formula & symmetry & case & functional & remark & result \\
\hline
the reaction RhCl(CO)2* → Rh(CO)2* + Cl* on Al/Rh-terminated RhAl(110) precovered with 3.0 CH3CH(CH2)CH3 per nm² & - & 1.01 nm² cell & rev-vdW-DF2 & this method missed its lab check on clean surfaces' barriers & transition-state energy relative to the adsorbed reactant 0.11 eV; apparent activation barrier, referenced to the gas-phase reactant -3.06 eV \\
HCOOH adsorbed on Ir(111) precovered with 1.2 (EtCp) per nm² & - & 1.61 nm² cell & RPBE//rev-vdW-DF2 & the same calculation in rev-vdW-DF2 missed its lab check on clean surfaces & chemisorption or physisorption energy (negative if bound) 0.18 eV \\
pristine Ta(110) & - & Cl atom (bonded to Mo) of intact adsorbed MoCl5, coverage 0.81 × 10¹⁴ cm⁻² & PBEsol ΔSCF on r2SCAN+rVV10 geometries & not checked against measurements; at best metastable, as a reacted form is lower; a charge-transfer final state, so the main line may lie higher & ΔBE(Cl 2p3/2) vs. Cl bonded to H in HCl(g) (adsorbate-free surface work function Φ added) -5.02 eV \\
Hf(NEtMe)4 adsorbed on fluorinated bixbyite Y2O3(111), with 3.1 bridging F per nm² & - & coverage 0.52 per nm², intact & r2SCAN+rVV10 & - & surface deformation energy 0.58 eV; adsorbate deformation energy 1.57 eV; adsorbate-surface interaction energy E_int at the adsorbed geometry -4.37 eV; non-local van der Waals contribution to the adsorption energy -1.07 eV \\
gaseous As(NEtMe)(OH) & - & name: (ethylmethylamido)(hydroxo)arsenic & ωB97M-V//ωB97X-D3(BJ) & not checked against measurements & adiabatic ionization energy 6.19 eV \\
alpha-Al2O3 & No. 167 & Au_i center, charge 0, spin 1/2, about C1 symmetry, nucleus: Al with 5 O at 1.77 to 1.99 Å, 2.41 Å from the atom with the most spin & DFT-HSE06 & this charge is never the stable one & N↑ − N↓ in the atom's Voronoi cell 0.036 electrons; l = 0 projected spin population in the atom's PAW sphere 0.007 electrons; p-orbital spin population in the atom's PAW sphere 0.008 electrons; d-projected spin magnetization within the atom's PAW sphere 0.003 electrons \\
the third transition state in the aqueous cleavage of the Ge-Ge bond of Ge(GeH3)(OH)2-GeH3 (a cluster model of germanium) by OH⁻ & - & 2 further explicit waters, etchant at 1 mol/L, associative path; at this point: H transfer & ωB97M-V/SMD//B3LYP-D4 & - & charge of the central Ge in Knizia's intrinsic atomic orbital scheme 1.34 e; q_IAO(leaving Ge) -0.07 e \\
InAl3As4 & P-43m & Na on Al's site, an ordered alloy & DFT-HSE06 & - & highest stable charge q 0.00 e; lowest stable defect charge state -2 e \\